r2SCAN meta-GGA run on (001) lutetium orthovanadate surface in P2/c, #13, 7.6 Å film finished: electron affinity = 4.9 eV
DFT (PBEsol) run on Al₂CrV₃C₂ in P3m1, #156 finished: bulk modulus = 188 GPa
HSE06 hybrid DFT run on Cd₃MgSe₂Te₂ in P3m1, #156, selenium-site sulfur (S_{Se}) (site 1 of 4), 1 in 12 finished: substitution energy = 0.1 eV
MS0 run on Nb₂TaHfS₈ in C2/m, #12 finished: computed band gap = 0.0 eV
HSE06 hybrid DFT run on (010) RhSbO₄ surface in P2₁/c, #14, 9.2 Å film finished: surface energy = 1.5 J/m2
HSE12 run on SrBiAs in Cmcm, (001) surface, 6.5 Å film (remark: doubtful: it includes the strain energy of another functional's geometry) finished: surface energy = 0.6 J/m2
HSE06 hybrid DFT run on HfSeH₂ in R3m, #160 finished: computed widest gap near the Fermi level = 1.240 eV, computed gap between filled and empty levels = 1.240 eV
DFT-LDA run on (10-10) GaTi₂C MAX phase surface in P6₃/mmc, #194, 13.2 Å film finished: work function = 3.8 eV